{"compound": "3C-silicon carbide", "system": "vacancy–O complex (V_C–O_C), 3C polytype, charge +1, spin 1/2, about Cs symmetry", "method": "HSE", "total net spin on carbon atoms [electrons]": 0.36, "total net spin on oxygen atoms [electrons]": -0.01, "total net spin on silicon atoms [electrons]": 0.65}
{"compound": "α-quartz silicon dioxide", "space_group": "P3221", "system": "Ge–C complex (Ge_Si–C_Si), charge -1, spin 1/2, about C1 symmetry", "method": "HSE", "remark": "this charge is never the stable one", "total net spin on carbon atoms [electrons]": 0.00, "total net spin on germanium atoms [electrons]": 0.46, "total net spin on oxygen atoms [electrons]": 0.52, "total net spin on silicon atoms [electrons]": 0.01}